Calculated properties

Ti3SiC2 in #194, V_C–H complex, H in 6-fold Ti coordination by r²SCAN+rVV10 on rescaled r²SCAN geometries (remark: not checked against measurements) => binding energy E_b between the vacancy and the H interstitial (zero-point vibrations omitted, positive if binding is favourable) 1.28 eV, H–vacancy binding energy (relative to interstitial H, positive for attraction, with r2SCAN ZPE correction) 1.25 eV
the reaction Cu(dmap)2* → Cu(dmap)* + dmap* on Al-terminated θ-CuAl2(001), dmap: 1-dimethylamino-2-propoxide by harmonic transition-state theory on rev-vdW-DF2 (remark: this method missed its lab check on barriers; a bond is so stretched that an adsorbate may be little more than its pieces) => log10 of the forward rate constant in s⁻¹ at 200 °C 10.7, log10 of the forward rate constant in s⁻¹ at 300 °C 11.0, log10 of the forward rate constant in s⁻¹ at 400 °C 11.2
gas-phase reaction between NiCl2 and SiF2 yielding the insertion product Ni(SiClF2)Cl by PBE0-D3(BJ)//ωB97X-D3(BJ) (remark: the same calculation in ωB97M-V missed its lab check on transition metals' reaction enthalpies; the bond is only partly broken in the product) => H(products) − H(reactants) at 298 K -124.2 kJ mol⁻¹
cubic Y2O3 in #206, F-for-O substitution adjacent to a N-for-O substitution, charge +1, spin 1/2, about C1 symmetry, nucleus: O with 4 Y at 2.21 to 2.34 Å, 4.64 Å from the atom with the most spin by r²SCAN on HSE06 geometries (remark: in a test radical the isotropic part was over 25% off the all-electron value) => isotropic ¹⁷O hyperfine constant A_iso -6.69 MHz, ¹⁷O anisotropic HFCC A_aniso (A∥ = A_iso + 2A_aniso) -3.13 MHz
hydroxylated hexagonal La2O3(0001) with a surface OH concentration of 10.0 × 10¹⁴ cm⁻², surface O atom (bonded to O and 3 La; 2.7 Å below the adsorbate-free surface's top heavy atom) beside reacted F2 (split into 2 × F (on La)), at a coverage of 0.83/nm² by HSE06 ΔSCF on r²SCAN+rVV10 geometries (remark: its lab check passed, but had no case like this; one of several forms of this termination; the surface is metastable, as it has a lower form; the substrate's O line converged slowly; other products may be lower; a little less sure, as it converged slowly) => O 1s chemical shift referenced to the substrate's own O 1s line 3.05 eV
bare (-111) surface of monoclinic ZrO2, Cl atom (bonded to 2 Zr of the surface) of reacted SiMeCl3 (split into CH3Cl2Si (on O and Zr) and Cl (on Zr)), at a coverage of 0.75/nm² by PBEsol ΔSCF on r²SCAN+rVV10 geometries (remark: its lab check passed, but had no case like this; other products may be lower) => Cl 2p3/2 core ionization energy (relative to the vacuum level of the surface with no adsorbate, calibrated using one experimental peak) 203.41 eV
reaction Rh(MeCp)(chd)* → Rh(MeCp)* + chd* on Rh(211) precovered with 11.2 H per nm², 1.78 nm² cell, chd: 1,3-cyclohexadiene by harmonic transition-state theory on r²SCAN+rVV10//rev-vdW-DF2 (remark: the same calculation in rev-vdW-DF2 missed its lab check on clean surfaces' barriers; DFT didn't follow the whole path; an earlier saddle may be higher; the slab's lower magnetic state isn't used; may be too fast, as any rise to the separated fragments isn't counted) => decadic logarithm of the reactive sticking coefficient at 300 °C in the absence of blocking by the layer 0.0
gas-phase ligand exchange ScCp2Cl + Al(CH3)3 → Sc(CH3)CpCl + Al(CH3)2Cp by collision-limit rate theory on ωB97M-V//ωB97X-D3(BJ) (remark: not checked against measurements; no saddle was found, and the real rate may be far lower) => log10 of an upper bound on the fraction of collisions that lead to reaction at 100 °C in the high-pressure limit -19.1, log10 of an upper bound on the fraction of collisions that lead to reaction at 200 °C in the high-pressure limit -14.9, log10 of an upper bound on the fraction of collisions that lead to reaction at 300 °C in the high-pressure limit -12.1, log10 of an upper bound on the fraction of collisions that lead to reaction at 400 °C in the high-pressure limit -10.2
wurtzite Al0.86Sc0.14N(0001) capacitor with W-terminated WN(0001) electrodes under short-circuit boundary conditions, t = 8 cation layers, ordered zigzag chains of minority cations, WN (NiAs type) strained to film, monodomain, abrupt interfaces by r²SCAN+rVV10 (remark: not checked against measurements) => ratio of the out-of-plane polarization in the middle of the film to that of the bulk 102 %
aminated monoclinic HfO2(001), with 3.8 bridging NH2 and 3.8 bridging OH per nm², F atom (in C4F5; bonded to C; F-C 1.33 Å; one of 4 alike) of reacted hexafluorobutadiene (split into C4F5 (on O) and F (on Hf)), coverage 0.95 per nm² by r²SCAN ΔSCF on r²SCAN+rVV10 geometries (remark: not checked against measurements; the surface is metastable, as it has a lower form; other products may be lower) => F 1s BE shift from gas-phase C4F6 F bonded to C with a 1.31 Å F–C bond -2.39 eV, initial-state part of the F 1s shift (relative to F bonded to C in gaseous C4F6, F-C 1.31 Å) -1.14 eV, final-state (screening) part of the F 1s shift (relative to F bonded to C in gaseous C4F6, F-C 1.31 Å) -1.25 eV
TiSi2 in #63, Pd-for-Ti substitution, element-rich limits at μ_i = μ_i(pure element) or where a vacancy formation energy reaches zero, other compounds neglected by optB86b-vdW on r²SCAN geometries (remark: not checked against measurements) => solution energy of Pd under Ti-rich conditions, relative to bulk Pd 2.55 eV, solution energy of Pd under Si-rich conditions, relative to bulk Pd 0.85 eV
ZrSiO4 in I41/amd, vacancy of O next to interstitial H, charge -3, C1 symmetry by PBEsol at r²SCAN's lattice => H–Si bond length at the defect 1.794 Å